Calculated properties

Ti4CoGe3 (I4/mcm, tetragonal), (101) slab, 4.4 Å thick film by DFT (r2SCAN) => density of states within about 0.2 eV of the Fermi energy 0.839 states/eV per atom
PtAgCu5Al (R3m, rhombohedral), (11-20) slab, 4.2 Å thick film by vdW-DF-C09 (remark: doubtful) => density of states within about 0.2 eV of the Fermi energy 0.383 states/eV per atom
Sc4Ni2ZnGa (R-3m, rhombohedral), (10-10) slab, 6.6 Å thick film by HSEsol => density of states within about 0.2 eV of the Fermi energy 0.448 states/eV per atom
MgCoZn12 (C2/m), (100) surface, 10.4 Å film by DFT-PBEsol => density of states within about 0.2 eV of the Fermi energy 0.306 states/eV per atom
Pd5Au4Ag2 (P-1, triclinic), (100) slab, 14.3 Å thick film by DFT (LDA) => density of states within about 0.2 eV of the Fermi energy 0.537 states/eV per atom
Ba2Sr3Ca4 (C2/m), (100) surface, 8.3 Å film by DFT (r2SCAN) => density of states within about 0.2 eV of the Fermi energy 1.385 states/eV per atom
BaRuZnP, film, in (100) orientation,, slab thickness of about 8 Å, indexed in the ordered cell, Ru atoms nearest the surface replaced with Fe by hybrid DFT (HSE06) => density of states within about 0.2 eV of the Fermi energy 0.303 states/eV per atom, spin polarisation in the vicinity of the Fermi level 10.34 %, maximum site-projected spin moment 2.533 μ_B
PtAg2Cu3 (Pmmm, orthorhombic), (110) slab, 4.4 Å thick film by DFT (r2SCAN) (remark: doubtful) => density of states within about 0.2 eV of the Fermi energy 0.310 states/eV per atom
CuZn3Ga (Cmcm, orthorhombic), (100) slab, 6.4 Å thick film by DFT (LDA) (remark: doubtful) => density of states within about 0.2 eV of the Fermi energy 0.370 states/eV per atom
CrRu2 (C2/m, monoclinic), (001) slab, 6.0 Å thick film by DFT-PBEsol => density of states within about 0.2 eV of the Fermi energy 1.403 states/eV per atom, spin polarisation in the vicinity of the Fermi level -1.04 %, maximum site-projected spin moment 1.519 μ_B
Li2CdGe (Fm-3m, cubic) by r2SCAN+rVV10 => density of states within about 0.2 eV of the Fermi energy 0.321 states/eV per atom, average Fermi velocity 8.619 10⁵ m/s
Ti4SiC2S (P-6m2, hexagonal), (11-20) slab, 6.2 Å thick film by DFT (r2SCAN) => density of states within about 0.2 eV of the Fermi energy 0.650 states/eV per atom
V4MoPt5 (P4/mmm, tetragonal) by DFT-PBEsol => density of states within about 0.2 eV of the Fermi energy 0.737 states/eV per atom
ilmenite cobalt(II) titanate, (0001) slab, 4.6 Å thick film by DFT (r2SCAN) => density of states within about 0.2 eV of the Fermi energy 0.424 states/eV per atom, spin polarisation in the vicinity of the Fermi level -100 %, maximum site-projected spin moment 2.533 μ_B
Mg2Y3 (P4/mmm, tetragonal) by DFT (r2SCAN) => density of states within about 0.2 eV of the Fermi energy 1.222 states/eV per atom
Ba2Ir2BGe2 (C2/m, monoclinic), (010) slab, 8.6 Å thick film by DFT-PBEsol => density of states within about 0.2 eV of the Fermi energy 0.494 states/eV per atom
MgSc2In (Pmmm), (110) surface, 7.7 Å film by SG4 => density of states within about 0.2 eV of the Fermi energy 1.373 states/eV per atom
Cs2TaBr6 (Fm-3m, cubic), (110) slab, 15.1 Å thick film by HSE12s => density of states within about 0.2 eV of the Fermi energy 0.559 states/eV per atom
InSnSb (R3m, rhombohedral) by DFT-PBEsol => density of states within about 0.2 eV of the Fermi energy 0.427 states/eV per atom, G_Hill 18.58 GPa, E_Hill 48.29 GPa, single-crystal elastic constant C11 58.22 GPa, single-crystal elastic constant C12 26.87 GPa, single-crystal elastic constant C13 31.89 GPa
In4GaTe4Se (Imm2) by DFT-PBEsol => density of states within about 0.2 eV of the Fermi energy 0.471 states/eV per atom, G_Hill 16.14 GPa, E_Hill 43.68 GPa, Poisson's ratio ν_H in the Hill approximation 0.353, longitudinal acoustic velocity (polycrystalline average) 3.240 km/s, aggregate shear-wave velocity V_S 1.544 km/s
La2Fe2Al2C (C2/m), (010) surface, 8.4 Å film by DFT (LDA) => density of states within about 0.2 eV of the Fermi energy 0.980 states/eV per atom
Rh6Zn5B (Immm, orthorhombic), (001) slab, 6.1 Å thick film by AM05 => density of states within about 0.2 eV of the Fermi energy 0.951 states/eV per atom
HgSnBi2 (Fm-3m, cubic), (110) slab, 5.4 Å thick film by DFT-PBEsol (remark: doubtful) => density of states within about 0.2 eV of the Fermi energy 0.330 states/eV per atom
RhPdNiAl (F-43m) by DFT (r2SCAN) => density of states within about 0.2 eV of the Fermi energy 0.980 states/eV per atom, average Fermi velocity 1.828 10⁵ m/s, spin polarisation in the vicinity of the Fermi level -81.12 %, maximum site-projected spin moment 0.813 μ_B
VPdTe4 (Cm, monoclinic) by rVV10 => density of states within about 0.2 eV of the Fermi energy 0.634 states/eV per atom, spin polarisation in the vicinity of the Fermi level 32.12 %, maximum site-projected spin moment 1.114 μ_B
Co3Ga2 (P4/mmm, tetragonal), (110) slab, 4.0 Å thick film by DFT (r2SCAN) => density of states within about 0.2 eV of the Fermi energy 0.380 states/eV per atom, spin polarisation in the vicinity of the Fermi level -16.99 %, maximum site-projected spin moment 2.058 μ_B
CaPd2Zn2 (I4/mmm, tetragonal), (100) slab, 8.2 Å thick film by DFT-PBEsol => density of states within about 0.2 eV of the Fermi energy 0.377 states/eV per atom
GdCrO4 (gadolinium chromate(V)), film, in (110) orientation,, ~10 Å thick by DFT (r2SCAN) => density of states within about 0.2 eV of the Fermi energy 0.434 states/eV per atom, spin polarisation in the vicinity of the Fermi level 100 %, maximum site-projected spin moment 6.765 μ_B
VSe2 (vanadium diselenide) (P6_3/mmc, hexagonal), nanosheet, 4L by r2SCAN+D3(BJ) => density of states within about 0.2 eV of the Fermi energy 0.348 states/eV per atom, spin polarisation in the vicinity of the Fermi level 61.24 %, maximum site-projected spin moment 1.269 μ_B
Fe2Al (P-3m1), (0001) surface, 7.6 Å film by DFT-PBEsol => density of states within about 0.2 eV of the Fermi energy 0.818 states/eV per atom, spin polarisation in the vicinity of the Fermi level -31.72 %, maximum site-projected spin moment 2.338 μ_B, MAE per atom (> 0 for easy axis) -0.041 meV atom⁻¹, MCA energy per film area (positive: easy axis, negative: easy plane) -0.423 mJ/m², orbital magnetic moment of the most magnetic element 0.055 μ_B
Ni2AuSn2Sb2 (R-3m, rhombohedral), (0001) slab, 8.8 Å thick film by DFT (r2SCAN) => density of states within about 0.2 eV of the Fermi energy 0.605 states/eV per atom
Y4Sc3 (I4/mmm, tetragonal), (101) slab, 6.8 Å thick film by DFT (r2SCAN) => density of states within about 0.2 eV of the Fermi energy 1.902 states/eV per atom